First-principles data

rhombohedral As₃Ga₃InP(11-20) slab (R3m), 10.1 Å film by HSEsol+SOC -> electron affinity 4.03 eV
monoclinic CdPb₃SSe₃(0 1 0) slab (Cm), 8.4 Å film by DFT-r2SCAN -> specific surface energy 0.27 J/m²
tetragonal Cd₂InNaS₄ (I-42m) by HISS -> calculated smallest valence-to-conduction band gap at the same k-point 2.995 eV, hole effective mass (harmonic mean over directions) 0.581 m_0
cubic dinickel boride (Fm-3m), neutral antisite Ni on the B sublattice, 24-atom cell, B-rich by DFT (LDA) (remark: doubtful: it includes the strain energy of another functional's geometry) -> formation energy 3.27 eV
rhombohedral C₅Ti₃VW (R3m), neutral vacant vanadium site, 40-atom cell, from the pure elements by DFT-PBEsol -> formation energy 5.07 eV
orthorhombic BiIn₂S₂Se₂ (Imma) by DFT-HSE06 -> density of states within about 0.4 eV of the Fermi energy 0.216 states/eV per atom
cubic BiNa₂Rb(1 1 0) slab (Fm-3m), 14.1 Å film by DFT-PBEsol -> work function φ 3.02 eV
Cr3Mn3Te8 (R-3m) by DFT-HSE06 -> highest spin magnetic moment among all atomic sites 4.538 μ_B
hexagonal AtOTl₃(11-20) slab (P6₃/mmc), 10.8 Å film by EV93 -> ionisation energy 4.30 eV
cubic CoGaIrSc(1 1 0) slab (F-43m), 12.9 Å film by DFT-PBEsol -> specific surface energy 1.94 J/m²
Co6HfZrTiSi6 (Fmm2) by DFT (LDA) -> density of states within about 0.4 eV of the Fermi energy 0.613 states/eV per atom
trigonal Al₅As₂GaSb₄ (P3m1), neutral vacant Ga site, 48-atom cell by DFT-PBEsol -> calculated energy separation between the highest filled and lowest empty states 0.000 eV
anatase (titanium(IV) oxide), Bi on the Ti site, 1 in 10 by DFT-r2SCAN -> net magnetic moment of the simulation cell (spin only) 1 μ_B, highest spin magnetic moment among all atomic sites 0.147 μ_B
Pd3Ag2Sn (P2/m), (001) surface, 20.8 Å film by DFT-r2SCAN -> calculated energy band gap 0.00 eV
orthorhombic MoNbZr (Imma) by TM -> density of states within about 0.4 eV of the Fermi energy 1.097 states/eV per atom
triclinic Cd₆Se₃Te₄Zn (P1), neutral vacant Cd site (site 3 of 6), 28-atom cell, from the pure elements by MACE-MPA-0+D3(BJ) (machine-learned potential) -> formation energy 1.90 eV
ZnO (Pbca), (001) surface, 8.4 Å film by r2SCAN+D4 -> ionisation energy 6.12 eV [measured: ZnO (P63mc): ionisation energy = 7.82 eV (photothreshold)]
triclinic AgAl₂AuSTe₃ (P1) by DFT-PBEsol -> calculated energy band gap 0.64 eV
rhombohedral As₄S₃SiY₈ (R-3m), neutral vacant As site (site 2 of 2), 32-atom cell by DFT-PBEsol -> density of states within about 0.4 eV of the Fermi energy 0.317 states/eV per atom
tetragonal CHfN₄Y₄ (I4/m) by DFT-r2SCAN -> density ρ 7.029 g/cc, average distance from each atom to its closest neighbor 2.360 Å, unit-cell edge length a 7.678 Å, c 4.826 Å, mean separation ⟨d⟩ between nitrogen and its 6 closest neighbors 2.425 Å, mean separation ⟨d⟩ between carbon and its 6 closest neighbors 2.423 Å
Pb5S3Se2 (C2/m), P substituting for S (site 1 of 2), 1 in 9 by DFT-HSE06 -> energy of substitution 2.02 eV
CsCl-type cobalt monosilicide (Pm-3m), Au on the Co site, 1 in 16 by WC -> density of states within about 0.4 eV of the Fermi energy 0.706 states/eV per atom, spin polarization ratio near the Fermi energy -29.94 %, net magnetic moment of the simulation cell (spin only) 6.197 μ_B, highest spin magnetic moment among all atomic sites 0.480 μ_B
Mo₂STe₃, Bi on the Te site (site 2 of 3) in a sheet, 1 in 18 by SOGGA (remark: doubtful) -> work function φ 5.09 eV
tetragonal Mo₈Ru (I4/mmm), neutral vacant Mo site (next to 6 Mo and 2 Ru), 27-atom cell, Ru-rich by DFT-PBEsol -> formation energy 2.16 eV
CaZn2TeO6 (R3), F substituting for O (site 1 of 2), 1 in 24 by r2SCAN+rVV10 -> net magnetic moment of the simulation cell (spin only) 1 μ_B, highest spin magnetic moment among all atomic sites 0.184 μ_B
Pt₅Sc₂Zn, thin film exposing the (100) face, about 8 Å thick (on the ordered crystal's own axes), with Rh for the outermost Pt by DFT-r2SCAN -> work function φ 3.95 eV
tetragonal Ag₃Cu₃Sn₂ (P4mm), Al on the Sn site (next to 4 Ag and 8 Cu), 1 in 8 by DFT-PBEsol -> energy of substitution -0.52 eV
tetragonal Ag₂GeMgO₄ (I-4), Au on the Mg site, 1 in 4 by HISS (remark: doubtful) -> calculated largest eigenvalue gap in the neighborhood of the Fermi level 1.895 eV
hexagonal CaCuSb(11-20) slab (P6₃/mmc), 4.4 Å film by DFT-HSE06 (remark: doubtful: this k-mesh is coarse for a metal) -> electron affinity 2.82 eV
Pd3In2Sb (Cmcm), (100) surface, 12.2 Å film by DFT-PBEsol -> density of states within about 0.2 eV of the Fermi energy 0.502 states/eV per atom
orthorhombic In₃Ir(1 0 0) slab (Pnma), 3.7 Å film by PET-OMAD-S (machine-learned potential) -> specific surface energy 0.88 J/m²
monoclinic Co₄Fe₆NiPd (P2/m), neutral vacant Co site (site 2 of 2), 24-atom cell, from the pure elements by DFT-r2SCAN (remark: doubtful: it includes the strain energy of another functional's geometry) -> formation energy 1.65 eV